First-principles data

| crystal | case | functional | remark | activation energy relative to the separately adsorbed reactants [eV] |
|---|---|---|---|---|
| reaction Mo(CH2CHCH2)Cp(CO)2* + O* → Mo(CH2CHCH2)(CO)2* + cyclo[CH(O)CHCHCHCH]* on Mo(321) precovered with 10.8 O per nm² | periodic surface cell of 1.67 square nanometres | optB88-vdW//rev-vdW-DF2 | the same calculation in rev-vdW-DF2 missed its lab check on clean surfaces' barriers; an adsorbed state may be short-lived; it may split as it lands; the barrier may be far too high, as the path may not begin at the reactant's lowest pose; only an estimate, as no saddle converged | 3.34 |
| Al(C<sub>2</sub>H<sub>5</sub>)<sub>3</sub>Br* + ZrBr<sub>3</sub>* → Al(C<sub>2</sub>H<sub>5</sub>)<sub>2</sub>Br* + Zr(C<sub>2</sub>H<sub>5</sub>)Br<sub>3</sub>* over Al-terminated ZrAl<sub>3</sub>(110) in the D0_23 structure | - | RPBE//rev-vdW-DF2 | - | 0.73 |
| reaction Si<sub>2</sub>H<sub>6</sub>* + Cl* → SiH<sub>3</sub>SiH<sub>2</sub>* + HCl* on Si-terminated CoSi<sub>2</sub>(111) precovered with 9.0 Cl per nm² | periodic surface cell of 1.12 square nanometres | RPBE//rev-vdW-DF2 | the surface itself rearranges; the layer rearranges into a higher form than its reference, and a lower one may exist; the barrier may be too high, as the path starts above the reactants' lowest state; may include a further rebuilding of the surface | 3.54 |
| the reaction Si2H6* + F* → SiH3SiH2* + HF* on Si-terminated HfSi(210) (axes b < c < a) | - | optB88-vdW//rev-vdW-DF2 | the same calculation in rev-vdW-DF2 missed its lab check; an adsorbate has partly split; only an estimate, as no saddle converged | 1.72 |
| the reaction Ir(EtCp)(cod)* + H* → Ir(cod)* + EtCpH* on Ir(211) precovered with 5.5 H per nm² | 1.82 nm² cell, EtCpH: 1-ethylcyclopentadiene, cod: 1,5-cyclooctadiene | rev-vdW-DF2 | this method missed its lab check on clean surfaces' barriers; an adsorbate's ring lies on the surface, and has nearly left its metal; the barrier may be far too high, as the path may not begin at the reactant's lowest pose; the barrier may be too low, as DFT didn't follow the whole path; only an estimate, as no saddle converged | 2.63 |
| reaction Hf(CH3O)(MeCp)2(CH3)* + H* → Hf(MeCp)2(CH3)* + CH3OH* on Hf/N-terminated HfN(100) | - | optB88-vdW//rev-vdW-DF2 | the same calculation in rev-vdW-DF2 missed its lab check; the barrier may be far too high, as the path may not begin at the reactant's lowest pose | 2.87 |
| the reaction Al(CH3CH(CH2)CH3)2* + Ni(tmeda)Cl2* → Al(CH3CH(CH2)CH3)2Cl* + Ni(tmeda)Cl* on Al-terminated Ni2Al3(10-11) | tmeda: tetramethylethylenediamine | optB88-vdW//rev-vdW-DF2 | the same calculation in rev-vdW-DF2 missed its lab check; only an estimate, as no saddle converged | 1.00 |
| reaction Rh(hfac)(CO)2* + H* → Rh(CO)2* + Hhfac* on Rh(100) | Hhfac: hexafluoroacetylacetone (enol), hfac: hexafluoroacetylacetonate | RPBE//rev-vdW-DF2 | - | 1.47 |
| reaction Ru(C2H5)Cp(CO)2* + O* → Ru(C2H5)(CO)2* + cyclo[CH(O)CHCHCHCH]* on Ru(0001) precovered with 7.5 O per nm² | periodic surface cell of 1.59 square nanometres | optB88-vdW//rev-vdW-DF2 | the same calculation in rev-vdW-DF2 missed its lab check on clean surfaces' barriers; an adsorbed state may be short-lived; the barrier may be far too high, as the path may not begin at the reactant's lowest pose; the barrier may be too low, as DFT didn't follow the whole path; DFT didn't follow the whole path | 2.89 |
| elementary reaction Co(acac)3(ads) + O(ads) → Co(CH<sub>3</sub>C(O)CHC(CH<sub>2</sub>)O)(acac)2(ads) + OH(ads) on the Co(0001) surface | acac: acetylacetonate | RPBE//rev-vdW-DF2 | the barrier may be far too high, as the path may not begin at the reactant's lowest pose; only an estimate, as no saddle converged | 1.05 |
| reaction Ti(CH3)* + H* → Ti* + CH4* on Si/Ti-terminated C54-TiSi2(131) (axes a < b < c) | - | optB88-vdW//rev-vdW-DF2 | the same calculation in rev-vdW-DF2 missed its lab check; the saddle is only one stage's, and another may be higher; DFT didn't follow the whole path | 0.94 |
| reaction of adsorbed TiCl with adsorbed H to give adsorbed Ti and adsorbed HCl on Si/Ti-terminated Ti<sub>5</sub>Si<sub>3</sub>(0001) | - | RPBE//rev-vdW-DF2 | the program warned about an electronic state; the path's real top is probably higher; probably too high; only an estimate, as no saddle converged; the top lies below the separated reactants or products | 3.11 |